Computed values

crystal, space group, functional, result
Co₈Ca₃NaKGe₈, I4mm, r2SCAN+rVV10, formation enthalpy -0.30 eV atom⁻¹
Pd₆B, Fddd, DFT-r2SCAN, incompressibility 174 GPa
Ca₂LaZn₂Si₂O₁₂As, I4₁/acd, "r2SCAN+U, scaled to measurement", r²SCAN+U emission energy E_em of Mn²⁺ 1.66 eV
Ba₃SiO₆, C2/c, DFT-r2SCAN, incompressibility 63 GPa
Hg₇Ti₁₀N₆, P2/m, DFT-r2SCAN, net spin moment 0.00 Bohr magnetons per atom
ThAl2, P6/mmm, DFT-r2SCAN, net spin moment 0.00 Bohr magnetons per atom
Pd₄Rh₂Co₃, Cmcm, DFT-r2SCAN, maximum local magnetic moment 2.27 Bohr magnetons; saturation magnetisation μ_0M_s 0.96 T; abs(P(E_F)) 69 %; energy change from FM to the most stable non-FM ordering 17.1 meV per magnetic atom
Ga₃Sc₆Au₂AgO₁₅, P6̄m2, DFT-r2SCAN, net spin moment 0.00 Bohr magnetons per atom